DFT results

bixbyite In2O3 (space group Ia-3), Hf on In's site next to interstitial F, charge +1, spin 1/2, on the In site with 6 O at a mean 2.19 Å, about C1 symmetry, nucleus: In with 6 O at 2.11 to 2.24 Å, 4.61 Å from the atom with the most spin by HSE06 (remark: a lower, rearranged state exists; the isotropic part lacks core polarization) -> smallest-magnitude principal value of the ¹¹⁵In hyperfine tensor -22.5 MHz, intermediate-magnitude principal value of the ¹¹⁵In hyperfine tensor -26.2 MHz, A(¹¹⁵In) principal value (largest in magnitude) -26.4 MHz
O on N's site with added H near the interface of Al2O3 on GaN(0001), depth 6.2 Å in the GaN, N-polar (000-1) face against Al₂O₃, interface 2 by HISS (remark: one site in one model; not checked against measurements) -> H binding energy at fixed charge state q = +1 (free-atom reference, positive = bound) -0.70 eV
Al(CH₃)₂ClF on aluminum-terminated D0₂₃-structured ZrAl₃(110) by optB88-vdW//rev-vdW-DF2 (remark: the same calculation in rev-vdW-DF2 missed its lab check) -> E_form (ref. Al(s), CH₄(g), HCl(g), HF(g), H₂(g)) -3.75 eV
binding of C₃H₃N₂⁻ to [Ag(C₃H₄N₂)(OH)] in water to give [Ag(C₃H₃N₂)₂]⁻ and H₂O, ligand, in any protonation state: pyrazole by PBE0-D3(BJ)/SMD//B3LYP-D4 with 12 explicit outer waters (remark: the same calculation in ωB97M-V/SMD missed its lab check; the method's mean absolute error on like measurements is 3.3 log units) -> log K for binding at 25 °C 5.7
fcc Cu Σ5(210)[001] symmetric tilt grain boundary with substitutional Ta, 0.14 nm² of GB area per Ta atom, stretched perpendicular to the GB plane at 0 K, in-plane lattice parameters fixed, bicrystal of 30 sites, 3.6 Å minimum width, GBs 12 Å apart, strain measured from the undoped bicrystal length, tension taken as positive by PBEsol (remark: not fully relaxed) -> normal traction at 30.75% strain 15.7 GPa, normal traction at 31.5% strain 16.2 GPa, normal traction at 33% strain 15.7 GPa
Ga₂O₃ in the amorphous state, O atom (bonded to 3 Ga; 3.09 Å from the defect) at an O vacancy holding two H (charge 0; as two H on metals; the missing O was bonded to 3 Ga; nearest metals Ga at 1.7 Å, Ga at 2.1 Å, Ga at 2.9 Å, Ga at 3.2 Å and Ga at 3.5 Å) by HSE06 on r²SCAN geometries (remark: such values missed their lab check; a learned potential made the glass) -> C_Q(¹⁷O) 4.37 MHz
magnesium adatom on zirconium (0001) by r²SCAN+rVV10 (remark: this method missed its lab check on barriers; the slab's magnetism may be an artefact) -> adatom migration barrier for hopping in the most favourable direction 0.036 eV
alpha-Al₂O₃ (space group R-3c), carbon-for-aluminum substitution complexed with a zinc-for-aluminum substitution (CAl–ZnAl), charge +1, spin 1/2, about C1 symmetry, nucleus: Al with 6 O at 1.83 to 1.99 Å, 1.83 Å from the atom with the most spin by HSE06 -> ²⁷Al CQ -3.00 MHz, η_EFG 0.88, N↑ − N↓ in the atom's Voronoi cell -0.007 electrons, local s-channel spin population (PAW-sphere projection) -0.003 electrons, atomic p spin population ρp (PAW sphere) -0.005 electrons, d contribution to the site's PAW-sphere spin magnetisation -0.001 electrons
SiCl₂(ads) → SiCl(ads) + Cl(ads) on tetragonal MoSi₂(110) (Mo/Si termination) by RPBE//rev-vdW-DF2 (remark: not checked against measurements) -> ΔE_rxn (species adsorbed separately) -0.35 eV
pristine Al(110) after an uptake of 13.3 Cl atoms nm⁻², recoil ejection of AlCl from the surface, kick along the outward normal to the group fragment of 1 Al and 1 Cl as a whole with ligands that it shared with its neighbours, which has 6 Al-Al and 1 Cl-Al bonds to the surface and whose Al lies 5.69 Å below the highest atom, 0.90 nm² cell at 0 K, one trajectory after a recoil of 6.039 eV, the departing fragment being the kicked atoms with any ligands that hung on them, less any that have broken away by r²SCAN molecular dynamics (remark: may be off, as the trajectory didn't conserve energy well) -> kinetic energy of the leaving fragment in the normal direction, t = 13.57 fs 5.22 eV, kinetic energy of the leaving fragment in the normal direction, t = 27.28 fs 3.68 eV, kinetic energy of the leaving fragment in the normal direction, t = 44.15 fs 2.07 eV, kinetic energy of the leaving fragment in the normal direction, t = 63.77 fs 1.16 eV, kinetic energy of the leaving fragment in the normal direction, t = 97.7 fs 0.63 eV, kinetic energy of the leaving fragment in the normal direction, t = 140.55 fs 0.21 eV
amorphous Si2N2O, one N2 molecule, at one cell's bottleneck, in a ring of 7 Si, 5 N and 2 O atoms, centred 1.54 Å from the nearest atom of the undisturbed glass, closest contact N to O 2.27 Å by rev-vdW-DF2 on r²SCAN+rVV10 geometries (remark: not checked against measurements; a learned potential made the glass; for the intact gas, which may also react with the glass) -> permeation energy barrier ΔE_perm (top of the easiest pathway through the glass, with the free gas as zero) 4.25 eV, Ea for diffusion (highest transition state on the easiest route through the glass vs. the most stable site) 3.55 eV
intermediate 2 of the F⁻-induced Ti-O bond cleavage of TiF₃-OTi(OH)₃, a cluster model of TiO₂, in water, 3 further explicit waters, etchant at 1 mol/L, a path on which the metal first binds the new group; at this point: with the bond whole and a new group other than water on the metal by ωB97M-V/SMD//B3LYP-D4 -> Ti-O Wiberg bond order (bond to the leaving group) 0.42
(0001)-oriented wurtzite Al₀.₈₆B₀.₁₄N between short-circuited tantalum-terminated TaN(111) electrodes, 8-cation-layer film, minority cations ordered in zigzag chains, rocksalt TaN electrodes strained to the film lattice, monodomain by r²SCAN+rVV10 (remark: not checked against measurements; an interface reacted) -> electric field in the film perpendicular to the interfaces (positive in the polarisation direction) 0.5 MV/cm
diamond-cubic Ge (space group Fd-3m), In on Ge's site next to N on Ge's site, at the measured lattice, charge -1, spin 1/2, about C3v symmetry, nucleus: Ge with 1 N at 2.06 Å and 3 Ge at 2.49 to 2.51 Å, with the most spin, mean of 3 alike by PBEsol on HSE06 geometries (remark: the cell is far too small for this state; sensitive to the k-mesh; the isotropic part lacks core polarization) -> ⁷³Ge Fermi contact hyperfine interaction -47.0 MHz, ⁷³Ge axial hyperfine parameter b (defined by A∥ = a + 2b) -1.58 MHz
Be-doped antipolar orthorhombic Pbca ZrO₂ with 3.12% Be on the cation sites and 1.56% charge-compensating O vacancies on the O sites, Zr₃₁BeO₆₃ SQS supercell, one configuration, matched to the polar phase's (001) plane at 0% biaxial strain, own lowest-energy orientation by r²SCAN+rVV10 (remark: not checked against measurements) -> smallest pseudocubic lattice constant 5.024 Å, median of the three pseudocubic lattice parameters 5.077 Å, longest cell edge in the pseudocubic setting 5.270 Å
amorphous mixed oxide of indium, gallium and zinc in the atomic proportions 10:1:1, O atom (bonded to 2 In and 1 Ga at 1.88 to 2.25 Å), defect-free quenched configuration #6 by HSE06 on r²SCAN geometries (remark: such values missed their lab check; a learned potential made the glass) -> C_Q(¹⁷O) 4.74 MHz
2H-MoSe₂, manganese-for-molybdenum substitution (MnMo) by r²SCAN+rVV10 (remark: this charge state isn't settled) -> m_loc(Mn), q = 0, PAW-sphere projection 2.51 Bohr magnetons, m_loc(Mn), q = -1, PAW-sphere projection 2.55 Bohr magnetons, m_loc(Mn), q = -2, PAW-sphere projection 2.79 Bohr magnetons
HfZrO4 (space group P21), Li on Hf's site, an ordered alloy, with the pure elements as reservoirs by rev-vdW-DF2 with HSE06 band edges (remark: not checked against measurements) -> defect formation energy E^f for a mid-gap Fermi level 6.09 eV, q minimizing the formation energy E_f(q) at EF = Eg/2 above the VBM -3 e
subsurface O interstitial at the Si-terminated PtSi(011) surface, a, b, c labelled so that b < a < c, 1.3 O atoms per square nanometre, most stable site no deeper than 2.37 Å by rev-vdW-DF2 (remark: metastable, as a structure with a displaced host atom lies lower) -> maximum atomic displacement d_max in the host 0.76 Å, deformation energy E_def of the host lattice 1.45 eV
Si(100)-(2×1), with one OH and one H on each dimer, and every OH on the same side of the row, band of the O-H stretch of hydrogen-bonded OH bonded to Si (one mode per cell) at the reacting site before the step O-H* + O-MoO2Cl* → (O)2MoO2* + HCl (earlier: MoO2Cl2 binds at O-H and loses Cl as HCl), 1.2 nm² cell by r²SCAN+rVV10 (remark: not checked against measurements) -> absolute IR intensity A per cell (E-field perpendicular to the surface) 75 km/mol
amorphous oxide of Ga and Zn in the atomic ratio 5:1, O atom (bonded to 3 Ga at 1.85 to 1.91 Å), defect-free quenched configuration #4 by r2SCAN (remark: such values missed their lab check; a learned potential made the glass) -> C_Q(¹⁷O) 5.49 MHz, quadrupolar asymmetry 0.12
non-polar orthorhombic (Pbcn) Hf0.5Zr0.5O2 with Se on 3.12% of the anion sites, σ = 0, single SQS configuration, Hf₁₆Zr₁₆O₆₂Se₂ by r²SCAN+rVV10 -> volume per cation 37.39 Å3
beryllium and silicon co-doped GaN, hexagonal BN-like polymorph with planarity enforced, 25% and 25% of cation sites respectively, σ = 0, single SQS configuration, Ga₂₄Be₁₂Si₁₂N₄₈ by r²SCAN+rVV10 (remark: not checked against measurements) -> relative energy (wurtzite phase = 0) 485.6 meV per formula unit
N diffusion into the Ti(0001) surface, 1.9 N atoms per nm², from the lowest-energy adsorption site to the lowest-energy subsurface site at depth ≤ 2.15 Å by r²SCAN+rVV10 + harmonic transition-state theory on rescaled rev-vdW-DF2 geometries and vibrations (remark: the same calculation in rev-vdW-DF2 missed its lab check; magnetic, but relaxed without spin) -> log₁₀(k/s⁻¹) at 200 °C 6.0, log₁₀(k/s⁻¹) at 300 °C 7.2, log₁₀(k/s⁻¹) at 400 °C 8.1